AlN6Sc4Y (No. 99), -2% (001) biaxial strain / DFT (PBEsol) / lattice strain perpendicular to the (001) planes: 1.766 %